First-principles data

| Crystal | System | Functional | Remark | Log10 of the uptake rate on Ru(0001) over that on SiO2 (150 °C) | Log10 of the uptake rate on Ru(0001) over that on SiO2 (350 °C) |
|---|---|---|---|---|---|
| bare Ru(0001) versus amorphous SiO2 with 4.1 OH per nm² | initial uptake of (ethylcyclopentadienyl)(pyrrolyl)ruthenium with no inhibitor, precursor at 10 Pa | transition-state theory on optB88-vdW//r2SCAN+rVV10 (no better than guessing on published processes) | r2SCAN+rVV10 missed its lab check on sticking probabilities; first steps on ideal surfaces, not a film's selectivity; one patch of a glass that a learned potential made; the slab has a lower form; this approach missed its lab check on selectivity; uptake on Ru(0001) may be too high; uptake on SiO2 is rough | 0.0 | 2.1 |